formula	space group	method	result
C4H8Cl2GeO2	C2/c	r²SCAN and r²SCAN+rVV10	highest polar longitudinal frequency 3120 cm-1
Cs<sub>2</sub>HgPdCl<sub>6</sub>	I4/mmm, tetragonal	r²SCAN+rVV10	isochoric specific heat at 298 K 0.303 J/(g K)